Simulation summary

Ba3Sb2O (Pbam), electron transport | r²SCAN with spin–orbit coupling (remark: The undoped crystal's own electrons and holes change the coefficient by 10 μV/K or more up to 10¹⁸ per cm³ at 600 K and up to 10¹⁹ at 900 K, and the second set's often at heavier doping and lower temperature too. Those values hang on the gap, and on giving electrons and holes the same relaxation time. r2SCAN usually makes a gap too narrow. HSE06 gives these bands a gap of 0.90 eV) | peak relaxation-time-normalized power factor at 900 K 32 ×10¹⁰ W/(m K² s)
Li2CeP2 (P-3m1), electron transport | HSE06 with spin–orbit coupling (remark: The electrons are so heavy that they may hop rather than move in bands, which the calculation assumes) | peak relaxation-time-normalized power factor at room temperature 12 ×10¹⁰ W/(m K² s) | peak relaxation-time-normalized power factor at 600 K 16 ×10¹⁰ W/(m K² s) | peak relaxation-time-normalized power factor at 900 K 17 ×10¹⁰ W/(m K² s)
SrZr4(AsO4)6 (R-3), holes | HSE06 with spin–orbit coupling (remark: The holes are so heavy that they may hop rather than move in bands, which the calculation assumes) | peak relaxation-time-normalized power factor at room temperature 2.8 ×10¹⁰ W/(m K² s) | peak relaxation-time-normalized power factor at 600 K 2.8 ×10¹⁰ W/(m K² s) | peak relaxation-time-normalized power factor at 900 K 3.3 ×10¹⁰ W/(m K² s)
W3MoTe8 (P-6m2), holes | r²SCAN with spin–orbit coupling (remark: The undoped crystal's own electrons and holes change the coefficient by 10 μV/K or more up to 10¹⁸ per cm³ at 600 K and up to 10¹⁹ at 900 K, and the second set's often at heavier doping and lower temperature too. Those values hang on the gap, and on giving electrons and holes the same relaxation time. r2SCAN usually makes a gap too narrow) | peak relaxation-time-normalized power factor at room temperature 5.4 ×10¹⁰ W/(m K² s) | peak relaxation-time-normalized power factor at 600 K 12 ×10¹⁰ W/(m K² s) | peak relaxation-time-normalized power factor at 900 K 23 ×10¹⁰ W/(m K² s)
AgBSe2 (I-42d), electron transport | HSE06 with spin–orbit coupling | peak relaxation-time-normalized power factor at room temperature 9.1 ×10¹⁰ W/(m K² s) | peak relaxation-time-normalized power factor at 600 K 35 ×10¹⁰ W/(m K² s) | peak relaxation-time-normalized power factor at 900 K 64 ×10¹⁰ W/(m K² s)
Bi3O2S3 (I4/mmm), holes | HSE06 with spin–orbit coupling | peak relaxation-time-normalized power factor at room temperature 22 ×10¹⁰ W/(m K² s) | peak relaxation-time-normalized power factor at 600 K 39 ×10¹⁰ W/(m K² s) | peak relaxation-time-normalized power factor at 900 K 52 ×10¹⁰ W/(m K² s)
orthorhombic bismuth(III) selenide, p-type conduction | HSE06 with spin–orbit coupling | peak relaxation-time-normalized power factor at room temperature 11 ×10¹⁰ W/(m K² s) | peak relaxation-time-normalized power factor at 600 K 24 ×10¹⁰ W/(m K² s) | peak relaxation-time-normalized power factor at 900 K 32 ×10¹⁰ W/(m K² s)
alpha-quartz-type gallium orthoarsenate, p-type conduction | HSE06 with spin–orbit coupling (remark: The holes are so heavy that they may hop rather than move in bands, which the calculation assumes) | peak relaxation-time-normalized power factor at 900 K 12 ×10¹⁰ W/(m K² s)
rhombohedral bismuth(III) telluride (R-3m), p-type conduction | HSE06 with spin–orbit coupling | maximum PF/τ at 600 K with a Seebeck coefficient of at least 100 μV/K in magnitude 30 ×10¹⁰ W/(m K² s)
HgCd4Te5 (R3m), p-type conduction | r²SCAN with spin–orbit coupling (remark: The undoped crystal's own electrons and holes change the coefficient by 10 μV/K or more up to 10¹⁸ per cm³ at 600 K and up to 10¹⁹ at 900 K, and the second set's often at heavier doping and lower temperature too. Those values, of which some even have their sign reversed, hang on the gap, and on giving electrons and holes the same relaxation time. r2SCAN usually makes a gap too narrow. HSE06 gives these bands a gap of 0.75 eV) | maximum PF/τ at 900 K with a Seebeck coefficient of at least 100 μV/K in magnitude 17 ×10¹⁰ W/(m K² s)
Sn2Sb2Te5 (P-3m1), p-type conduction | r²SCAN with spin–orbit coupling (remark: The undoped crystal's own electrons and holes change the coefficient by 10 μV/K or more up to 10¹⁹ per cm³ at 300 K, up to 10²⁰ at 600 K and up to 10²⁰ at 900 K, and the second set's often at heavier doping and lower temperature too. Those values hang on the overlap, and on giving electrons and holes the same relaxation time. r2SCAN can close a real gap) | maximum PF/τ at 600 K with a Seebeck coefficient of at least 100 μV/K in magnitude 24 ×10¹⁰ W/(m K² s)
Cu2CdGeSe2S2 (Fmm2), p-type conduction | HSE06 with spin–orbit coupling | maximum PF/τ at room temperature with a Seebeck coefficient of at least 100 μV/K in magnitude 12 ×10¹⁰ W/(m K² s)
Ba5Ti2N6 (P-1), p-type conduction | HSE06 with spin–orbit coupling | peak relaxation-time-normalized power factor at 600 K 15 ×10¹⁰ W/(m K² s) | peak relaxation-time-normalized power factor at 900 K 15 ×10¹⁰ W/(m K² s)
ZnS (P3m1), holes | r²SCAN with spin–orbit coupling | peak relaxation-time-normalized power factor at 600 K 25 ×10¹⁰ W/(m K² s) | peak relaxation-time-normalized power factor at 900 K 44 ×10¹⁰ W/(m K² s)
lithium aluminum selenide (LiAlSe2) (Pna2_1), p-type conduction | HSE06 with spin–orbit coupling | peak relaxation-time-normalized power factor at 900 K 21 ×10¹⁰ W/(m K² s)
BiAsSe3 (P2_1/m), p-type conduction | r²SCAN with spin–orbit coupling (remark: The undoped crystal's own electrons and holes change the coefficient by 10 μV/K or more up to 10¹⁸ per cm³ at 300 K, up to 10¹⁹ at 600 K and up to 10²⁰ at 900 K, and the second set's often at heavier doping and lower temperature too. Those values hang on the gap, and on giving electrons and holes the same relaxation time. r2SCAN usually makes a gap too narrow. HSE06 gives these bands a gap of 0.30 eV) | peak relaxation-time-normalized power factor at room temperature 8.7 ×10¹⁰ W/(m K² s) | peak relaxation-time-normalized power factor at 600 K 22 ×10¹⁰ W/(m K² s)